We ran HSE06 on a ruthenium atom occupying a zirconium lattice site (Ru_Zr) in monoclinic zirconium dioxide in P2₁/c, #14 (charge 0, spin 1, about C1 symmetry, nucleus: Zr with 7 O at 2.06 to 2.30 Å, 3.34 Å from the atom with the most spin) (remark: not checked against measurements) and found that its quadrupole interaction constant eQV_zz/h for zirconium-91 is -26.4 MHz and its η_Q is 0.25.